First-principles data

LAK on r2SCAN geometries predicts that P63mc 4H-SiC with 6.25% Mn occupancy of the Si sublattice (3.0×10²¹ cm⁻³) (neutral dopants periodically arranged on quasi-cubic sites (4 C neighbors, symmetry 3m), undoped lattice constants from r2SCAN, SOC omitted) (remark: not checked against measurements) has a calculated undoped host band gap of 3.008 eV.

TASK on r2SCAN+rVV10 geometries gives As-doped HfS₂ (P3̅m1), 2.08% As_S, 6.2×10²⁰ cm⁻³ (layered bulk, neutral dopants in a periodic supercell, undoped r2SCAN+rVV10 lattice parameters, without SOC) (remark: not checked against measurements) a calculated undoped host band gap of 1.941 eV and a calculated energy gap between the highest occupied and lowest unoccupied bands of the doped cell on the k-point mesh of 0.495 eV.

HSE06 on r2SCAN+rVV10 geometries gives 2H-WSe₂:Hf (P63/mmc, [Hf] = 6.7×10²⁰ cm⁻³, 4.17% of W sites) (layered bulk, neutral dopants in a periodic supercell, undoped r2SCAN+rVV10 lattice parameters, without SOC) (remark: not checked against measurements) a calculated undoped host band gap of 1.497 eV.

LAK on r2SCAN geometries predicts that c-Ge (Fd-3m) containing 1.4×10²¹ Se atoms per cm³ on lattice sites (3.12 at.%) (neutral dopants in a periodic supercell, undoped r2SCAN lattice parameters, without SOC, CBM taken at L) (remark: not checked against measurements) has a calculated undoped host band gap of 0.754 eV.

LAK on r2SCAN geometries gives Zn2SnO4 (P4122) with Ga on 12.5% of the Zn sites (3.1×10²¹ cm⁻³) (periodic array of neutral dopants, site beside 6 O, at the undoped r2SCAN lattice, site symmetry 2, no spin-orbit coupling) (remark: not checked against measurements) a calculated undoped host band gap of 2.266 eV.

r²SCAN gives anatase TiO₂ (I41/amd) with Hf/(Hf+Ti) = 1.56% (4.6×10²⁰ cm⁻³) (neutral dopants in a periodic supercell, undoped r2SCAN lattice parameters, without SOC) (remark: not checked against measurements) a calculated undoped host band gap of 2.548 eV and a calculated energy gap between the highest occupied and lowest unoccupied bands of the doped cell on the k-point mesh of 2.563 eV.

LAK on r2SCAN+rVV10 geometries predicts that I-doped 2H-MoS₂ (P63/mmc, 6.25% of S sites substituted, 2.3×10²¹ cm⁻³) (layered bulk, neutral dopants in a periodic supercell, undoped r2SCAN+rVV10 lattice parameters, without SOC) (remark: not checked against measurements) has a calculated undoped host band gap of 1.080 eV.

TASK on r2SCAN geometries predicts that F-substituted rutile GeO₂ (P42/mnm) ([F] = 7.5×10²⁰ cm⁻³, 1.04% of O sites) (neutral dopants in a periodic supercell, undoped r2SCAN lattice parameters, without SOC) (remark: not checked against measurements) has a calculated undoped host band gap of 3.378 eV.